Crystal; Symmetry; System; Method; Remark; Base-10 logarithm of the solid solubility of phosphorus at 100 °C in atoms per matrix atom; Base-10 logarithm of the solid solubility of phosphorus at 400 °C in atoms per matrix atom; Base-10 logarithm of the solid solubility of phosphorus at 800 °C in atoms per matrix atom
Cu; Fm-3m, #225; one phosphorus atom captured by a single vacancy, exposed to PH3 and H2 at 1 bar each, equilibrium vacancy population, compound formation suppressed; PBEsol on rescaled r²SCAN geometries; "not checked against measurements; beyond the dilute limit, so only a formal value"; 3.8; 2.8; 2.4